First-principles data

Calculations on transfer of the CH3C(CH)CHC(CH2)CH3 ligand from adsorbed Ru(CH3C(CH)CHC(CH2)CH3) to the Ru(10-15) surface, giving Ru* and CH3C(CH)CHC(CH2)CH3* with r2SCAN+rVV10//rev-vdW-DF2 (remark: this method puts whole depositions too far uphill) yield a reaction energy (each species adsorbed separately) of 0.61 eV.